Formula	Symmetry	System	Functional	Remark	Result
TS for the abstraction GaF$_3$ + SiH$_3$ → GaF$_2$ + SiH$_3$F in the gas phase	-	reaction path with spin multiplicity 2	ωB97X-D3(BJ)	-	Ga-F distance (breaking bond) 1.84 Å; Ga-F Mayer bond order (breaking bond) 0.71; distance between the Si and F atoms of the bond being made 2.24 Å; Mayer bond order (MBO) of the Si–F bond being formed 0.28
amorphous In-Ga-Zn-O (In:Ga:Zn = 1:3:2)	-	Ga atom (bonded to 4 O; 3.06 Å from the defect) at interstitial H (charge -1; as H on metal; nearest metals Ga at 1.5 Å, Zn at 2.6 Å, Ga at 3.0 Å, Ga at 3.0 Å and Ga at 3.1 Å)	LAK on r2SCAN geometries	such values missed their lab check; a learned potential made the glass; usually not the lowest form at this charge	⁷¹Ga NMR quadrupolar coupling parameter C_Q 18.2 MHz
alpha-quartz SiO2	P3221	As on Si's site next to N on O's site, charge -1, spin 1/2, about C1 symmetry, nucleus: N with 1 Si at 1.64 Å and 1 As at 1.70 Å, part of the defect, 1.7 Å from the atom with the most spin	PBEsol on HSE06 geometries	this charge is never the stable one	¹⁴N isotropic hyperfine coupling constant 9.89 MHz; axial part b of the ¹⁴N hyperfine interaction (A∥ = a$_{iso}$ + 2b) 6.19 MHz; C$_Q$(¹⁴N) 2.79 MHz; ∫(ρ↑ − ρ↓) dV over the atom's Voronoi cell 0.110 electrons
acid ionization [SnCl$_3$(OH)(H$_2$O)$_2$](aq) ⇌ H⁺(aq) + [SnCl$_3$(OH)$_2$(H$_2$O)]⁻(aq)	-	-	DLPNO-CCSD(T)/CBS//B3LYP-D4 plus ωB97M-V/SMD solvation with no outer waters and a literature proton hydration energy	the same calculation in ωB97M-V/SMD missed its lab check; the method's mean absolute error on like measurements is 4.4 log units	pKa (25 °C) 1.9